{"compound": "NaGd2F7", "space_group": "R-3m, rhombohedral", "method": "DFT-r2SCAN", "gap to the next-higher conduction band in the same spin channel [eV]": 0.00, "hole effective mass [m₀]": 13, "DOS effective mass m*_DOS (holes) [m₀]": 19, "valence-band effective DOS at 300 K [cm^-3]": 2.1e+21, "separation of the two highest valence bands in the VBM spin channel [eV]": 0.22}
{"compound": "sodium hexafluoroferrate", "space_group": "P2_1/c, monoclinic", "method": "r²SCAN+U", "gap to the next-higher conduction band in the same spin channel [eV]": 0.00, "hole effective mass [m₀]": 35, "DOS effective mass m*_DOS (holes) [m₀]": 20, "valence-band effective DOS at 300 K [cm^-3]": 2.3e+21, "separation of the two highest valence bands in the VBM spin channel [eV]": 0.00}
{"compound": "NaNiAlF6", "space_group": "P4_2nm, tetragonal", "method": "r²SCAN+U", "gap to the next-higher conduction band in the same spin channel [eV]": 0.00, "DOS effective mass m*_DOS (holes) [m₀]": 23, "valence-band effective DOS at 300 K [cm^-3]": 2.7e+21, "separation of the two highest valence bands in the VBM spin channel [eV]": 0.00}
{"compound": "GdHBrF", "space_group": "R-3m", "method": "r²SCAN+rVV10", "gap to the next-higher conduction band in the same spin channel [eV]": 0.00, "hole effective mass [m₀]": 2.0, "DOS effective mass m*_DOS (holes) [m₀]": 2.6, "valence-band effective DOS at 300 K [cm^-3]": 1.1e+20, "separation of the two highest valence bands in the VBM spin channel [eV]": 0.27}
{"compound": "GdMgB5O10", "space_group": "P21/c", "method": "DFT-r2SCAN", "gap to the next-higher conduction band in the same spin channel [eV]": 0.00, "hole effective mass [m₀]": 15, "DOS effective mass m*_DOS (holes) [m₀]": 11, "valence-band effective DOS at 300 K [cm^-3]": 8.6e+20, "separation of the two highest valence bands in the VBM spin channel [eV]": 0.00}
{"compound": "CdFeNpO6", "space_group": "P42nm", "method": "r²SCAN+U", "gap to the next-higher conduction band in the same spin channel [eV]": 0.00, "hole effective mass [m₀]": 5.9, "DOS effective mass m*_DOS (holes) [m₀]": 7.9, "valence-band effective DOS at 300 K [cm^-3]": 5.6e+20, "separation of the two highest valence bands in the VBM spin channel [eV]": 0.02}